Compound & Symmetry & Theory & Remark & Result \\
\hline
Sc2Zn3 & Cmcm & r2SCAN & - & resistivity times mean free path along worst axis 71.0 ×10⁻¹⁶ Ω m² \\
trigonal BiTiTaO$_6$ & #163 & r2SCAN & - & electrons per atom (filled shells, Ta 5d) 2.3; band centre from the valence band top (filled shells, Ta 5d) -4.82 eV; electrons per atom (filled shells, O 2p) 4.9; band centre from the valence band top (filled shells, O 2p) -3.48 eV \\
Y4Ag2GaAl & R-3m & r2SCAN & metallic, and in good metals electrons carry most of the heat & bulk over shear modulus 2.09; longitudinal sound speed 4.47 km/s; transverse sound speed 2.42 km/s; mean sound speed 2.70 km/s; Debye temperature 279 K; minimum lattice thermal conductivity 0.63 W/(m K) \\
orthorhombic FeCoP$_2$ & #31 & r2SCAN & - & nearest neighbours (Co–P) 2.18 Å; nearest neighbours (Fe–P) 2.20 Å \\
orthorhombic Ti$_4$MnN$_2$ & #63 & r2SCAN & - & nearest neighbours (Ti–N) 2.07 Å; nearest neighbours (Ti–Mn) 2.41 Å \\
orthorhombic manganese silicon nitride & #33 & r2SCAN shifted to the HSE06 gap & - & onset of direct absorption at 1 per μm 4.37 eV; calculated onset above band gap 0.49 eV; onset of direct absorption at 10 per μm 4.61 eV; direct absorption at 589 nm 0.00 per μm; efficiency of an ideal solar cell 0.5 μm thick by direct absorption 0.0 % \\
orthorhombic BaBi$_2$CuS$_4$ & #63 & r2SCAN+rVV10 & - & reflectance (450 nm) 48 %; reflectance (550 nm) 43 %; reflectance (633 nm) 38 %; reflectance (650 nm) 38 % \\
monoclinic Mg$_2$RhAu$_3$ & #6 & r2SCAN & - & formation energy -0.37 eV/atom \\